MnTl2GeTe4 (space group I-42m)
functional: r2SCAN+rVV10
maximum on-site magnetic moment: 4.37 μ_B
magnetization: 0.00 T
energy gain of the FM state over the most stable alternative spin configuration: -22 meV per magnetic atom

AgAuHgP2 (space group Cmcm)
functional: r2SCAN+rVV10
theoretical density: 8.98 g cm⁻³
energy above the convex hull of competing phases: 7 meV/atom
E_coh per atom: 3.06 eV/atom
total density of states (TDOS) at EF: 0.00 per eV per atom

FeAl3 (space group P42/mnm)
functional: PBE
theoretical density: 3.63 g cm⁻³
E_coh per atom: 4.13 eV/atom
expt.: FeAl3 (monoclinic, C2/m): density 3.95 g/cm³

SmAu2Ge2 (space group I4/mmm)
functional: r2SCAN
remark: 4f moments left out
net magnetization: 0.00 Bohr magnetons per atom

Pt3Y4Sb4 (space group P-43m)
functional: PBE
ΔHf: -1.18 eV/atom

OsVTiSi (space group F-43m)
functional: PBE
ΔHf: -0.50 eV/atom

RbHg2 (space group Fd-3m)
functional: r2SCAN
V/N: 32.6 Å³ per atom

orthorhombic triiron boride
functional: r2SCAN
V/N: 9.9 Å³ per atom

LiCo3O5 (space group P-1)
functional: r2SCAN+U
maximum on-site magnetic moment: 2.97 μ_B
magnetization: 0.00 T
energy gain of the FM state over the most stable alternative spin configuration: -5 meV per magnetic atom

NiMnF6 (space group R-3)
functional: r2SCAN+rVV10
remark: the magnetic order is undecided
maximum on-site magnetic moment: 2.40 μ_B
magnetization: 0.13 T
energy gain of the FM state over the most stable alternative spin configuration: -3 meV per magnetic atom
expt.: saturation moment per atom 0.569 μB (LiSbF6 type, 4.2 K, magnetization vs 1/H)

Co2CuNaO4 (space group P-3m1)
functional: r2SCAN
theoretical bandgap energy: 1.26 eV

W2SrP2 (space group I4/mmm)
functional: PBE
theoretical bandgap energy: 0.00 eV

Zn4KAs3 (space group P4/mmm)
functional: r2SCAN
net magnetization: 0.00 Bohr magnetons per atom

MnSr2O4 (space group I4/mmm)
functional: PBE
maximum on-site magnetic moment: 2.30 μ_B
magnetization: 0.00 T
energy gain of the FM state over the most stable alternative spin configuration: -100 meV per magnetic atom
expt.: ordered moment 2.42 μB (K2NiF4 type, for Mn, along c, neutron diffraction)

AgBiSe2 (space group Fd-3m)
functional: r2SCAN
net magnetization: 0.00 Bohr magnetons per atom

CoCs4O4 (space group I-4)
functional: PBE
maximum on-site magnetic moment: 2.80 μ_B
magnetization: 0.00 T
energy gain of the FM state over the most stable alternative spin configuration: -7 meV per magnetic atom